Calculated properties

## Rb2SnAs2 [Ibam, #72]
r2SCAN+rVV10 results
theoretical density: 4.07 g cm⁻³
E_compound − E_competing phases: -7 meV per atom
cohesive energy of the solid: 2.80 eV atom⁻¹

## ordered Mg0.25Zn0.75Te [P-43m, #215]
r2SCAN+rVV10 results
r2SCAN phonon thermal conductivity in the a direction at 300 K from Boltzmann transport theory: 12.28 W m⁻¹ K⁻¹
b-axis lattice thermal conductivity at 300 K from the Boltzmann transport equation with r2SCAN: 12.28 W m⁻¹ K⁻¹
lattice thermal conductivity along the c axis at 300 K (BTE, r2SCAN): 12.28 W m⁻¹ K⁻¹
phonon MFP at 50% of cumulative κL at 300 K from the Boltzmann transport equation with r2SCAN: 328.0 nm
κL (avg., isotopically pure, 300 K, r2SCAN-BTE): 12.67 W m⁻¹ K⁻¹
proportion of heat-carrying phonon scattering due to four-phonon interactions in an r2SCAN BTE calculation at 300 K: 21.0 %